First-principles data

1. W-Ni compound WNi (No. 123), in the WIr lattice: r2SCAN DOS near E_F (about ±0.2 eV) 0.885 states/eV per atom, ⟨v_F⟩ 3.804 10⁵ m/s, spin polarization ratio near the Fermi energy 19.01 %, maximum local spin moment 0.569 μ_B
2. Co2SiGe2 (No. 164): HSE06 DOS near E_F (about ±0.2 eV) 0.262 states/eV per atom
3. delta-AuSn (P63/mmc), +1% uniaxial strain along [0001]: MS2 DOS near E_F (about ±0.2 eV) 0.331 states/eV per atom, ⟨v_F⟩ 11.51 10⁵ m/s, E_strained − E_unstrained 1.291 meV/atom, uniaxial stress σ (positive in tension) 1.447 GPa
4. barium magnesium copper phosphide (BaMgCu2P2) (No. 164), -1% biaxial strain parallel to (11-20): PBEsol DOS near E_F (about ±0.2 eV) 0.103 states/eV per atom, E_strained − E_unstrained 1.847 meV/atom, ⟨σ_∥⟩ (tension positive) -1.671 GPa
5. Hf-Sn compound Hf3Sn (No. 221), in the Ti3Sn lattice: PBEsol DOS near E_F (about ±0.2 eV) 0.952 states/eV per atom, ⟨v_F⟩ 3.962 10⁵ m/s
6. Ca2Pd3Si (R-3m): HSE06 DOS near E_F (about ±0.2 eV) 0.187 states/eV per atom, VRH shear modulus G 38.05 GPa, modulus of elasticity (Hill average) 101.0 GPa, c11 162.3 GPa, c12 61.33 GPa, c13 60.42 GPa
7. zirconium silicide (Zr2Si) (No. 189): HSE06 DOS near E_F (about ±0.2 eV) 0.416 states/eV per atom
8. Hf2SiPTe2 (No. 115): r2SCAN-L DOS near E_F (about ±0.2 eV) 0.218 states/eV per atom
9. AuCd-type MoPt: r2SCAN+SOC DOS near E_F (about ±0.2 eV) 0.672 states/eV per atom, ⟨v_F⟩ 3.779 10⁵ m/s
10. Hf-Al-Mn compound HfAl2Mn3 (No. 123), +1.8% [100]/[001] shear strain: PBEsol (remark: doubtful: it relaxed to a cell whose proportions differ from the given one's by over 8%) DOS near E_F (about ±0.2 eV) 0.865 states/eV per atom, spin polarization ratio near the Fermi energy -71.55 %, maximum local spin moment 2.000 μ_B, E_strained − E_unstrained 1.252 meV/atom, shearing stress (τ) 1.620 GPa
11. magnesium tantalum germanide (MgTaGe) (No. 129): MS1 DOS near E_F (about ±0.2 eV) 0.379 states/eV per atom
12. PtGeSi (No. 129): HSE06 DOS near E_F (about ±0.2 eV) 0.289 states/eV per atom
13. Zr-Fe-In compound Zr2FeIn (No. 123): PBEsol DOS near E_F (about ±0.2 eV) 0.810 states/eV per atom, spin polarization ratio near the Fermi energy 25.57 %, VRH shear modulus G 15.25 GPa, modulus of elasticity (Hill average) 43.78 GPa, c11 167.8 GPa, c12 56.15 GPa
14. SnSi3Ge4 (P3m1): r2SCAN+SOC DOS near E_F (about ±0.2 eV) 0.067 states/eV per atom
15. calcium silver phosphide (CaAg4P2) (No. 65), +1.6% (001) biaxial strain, out-of-plane dimension fixed: PBEsol DOS near E_F (about ±0.2 eV) 0.255 states/eV per atom, E_strained − E_unstrained 5.987 meV/atom, ⟨σ_∥⟩ (tension positive) 3.232 GPa
16. Y2AgGa (Amm2): HSE03 DOS near E_F (about ±0.2 eV) 0.678 states/eV per atom, ⟨v_F⟩ 3.465 10⁵ m/s
17. Pt3Ni3Ge2Si (No. 189): LDA DOS near E_F (about ±0.2 eV) 0.292 states/eV per atom
18. Sc4AsTe3 (Cmmm), on the lattice of La4AsTe3: r2SCAN DOS near E_F (about ±0.2 eV) 0.847 states/eV per atom
19. niobium aluminum tin carbide (Nb4AlSnC2) (No. 187): SCAN+rVV10 DOS near E_F (about ±0.2 eV) 0.433 states/eV per atom
20. Pt7Ni (Fm-3m): PBEsol+SOC DOS near E_F (about ±0.2 eV) 1.611 states/eV per atom, maximum local spin moment 0.777 μ_B, largest orbital moment magnitude on any atom 0.052 μ_B
21. lanthanum copper telluride (LaCuTe) (No. 187), in the LaPdTe lattice: r2SCAN+rVV10 DOS near E_F (about ±0.2 eV) 0.221 states/eV per atom, ⟨v_F⟩ 3.665 10⁵ m/s
22. hafnium zirconium oxide (Hf3ZrO) (No. 221): HSE06 DOS near E_F (about ±0.2 eV) 0.513 states/eV per atom, VRH shear modulus G 85.03 GPa, modulus of elasticity (Hill average) 211.8 GPa, c11 214.8 GPa, c12 100.5 GPa, c44 111.0 GPa
23. Pt-Rh-Ti compound PtRh4Ti5 (No. 123): r2SCAN DOS near E_F (about ±0.2 eV) 1.123 states/eV per atom
24. Al-Zn compound Al5Zn (No. 187): PBEsol DOS near E_F (about ±0.2 eV) 0.366 states/eV per atom, Drude plasma energy ħω_p averaged over directions 10.37 eV, intraband plasma frequency ω_p (E ∥ ab) 10.18 eV, c-axis Drude plasma frequency 10.72 eV, mean ρ_0 × λ over crystal directions 6.152 10⁻¹⁶ Ω m², product of resistivity and electron mean free path in the ab plane 6.243 10⁻¹⁶ Ω m²
25. Ta-Mo compound TaMo5 (No. 65), +1% biaxial strain parallel to (001): PBEsol DOS near E_F (about ±0.2 eV) 0.509 states/eV per atom, E_strained − E_unstrained 4.343 meV/atom, ⟨σ_∥⟩ (tension positive) 4.153 GPa
26. Al-Sc-Zr compound AlSc2Zr (No. 123): SOGGA DOS near E_F (about ±0.2 eV) 0.910 states/eV per atom, ⟨v_F⟩ 2.875 10⁵ m/s
27. Mg-Ta-In compound Mg2TaIn (No. 123), in the Mg2HfIn lattice: r2SCAN DOS near E_F (about ±0.2 eV) 0.393 states/eV per atom, ⟨v_F⟩ 5.006 10⁵ m/s, Drude plasma energy ħω_p averaged over directions 3.925 eV, intraband plasma frequency ω_p (E ∥ ab) 3.987 eV, c-axis Drude plasma frequency 3.797 eV, mean ρ_0 × λ over crystal directions 20.58 10⁻¹⁶ Ω m²
28. rock-salt TiN (Fm-3m), -1.2% biaxial strain in the (111) plane: HSE06 DOS near E_F (about ±0.2 eV) 0.315 states/eV per atom, ⟨v_F⟩ 9.326 10⁵ m/s, E_strained − E_unstrained 5.506 meV/atom, ⟨σ_∥⟩ (tension positive) -7.954 GPa
29. HfNb2Mo (Immm): LDA (VWN) DOS near E_F (about ±0.2 eV) 1.131 states/eV per atom, ⟨v_F⟩ 4.135 10⁵ m/s
30. Ag-Cu-In compound AgCu2In (No. 40): r2SCAN DOS near E_F (about ±0.2 eV) 0.305 states/eV per atom
31. W-Co-Al compound WCo3Al2 (No. 123): AM05 DOS near E_F (about ±0.2 eV) 0.471 states/eV per atom
32. V-Ir compound VIr (No. 51): vdW-DF3-opt1 DOS near E_F (about ±0.2 eV) 1.347 states/eV per atom, ⟨v_F⟩ 2.880 10⁵ m/s